AgAl3Bi2Se2 (P-4m2), at 2 GPa
functional: HSE06 hybrid DFT
change in volume: -3.704 %

Sn₃Br₂I₄ (P3̄m1, #164), P = 6 GPa
functional: r2SCAN+rVV10
change in volume: -18.09 %

Ti₃PtS₈ (R3̄m, #166), P = 4.5 GPa
functional: r2SCAN+D3(BJ)
change in volume: -8.286 %

Cd4ZnO5 (R3m), at 4 GPa
functional: r2SCAN meta-GGA
change in volume: -3.362 %

urea phase I (CH₄N₂O), P = 2 GPa
functional: HSE06+D3
change in volume: -8.333 %

C₆F₈O₄ (P1̄, #2), P = 4.5 GPa
functional: rVV10
change in volume: -16.58 %

PtAu₂AgIn₂ (R3m, #160), P = 4.5 GPa
functional: r2SCAN meta-GGA
change in volume: -4.089 %

Ba₂Al₂O₅ (P4/mmm, #123), P = 5 GPa
functional: HSE06 hybrid DFT
change in volume: -3.237 %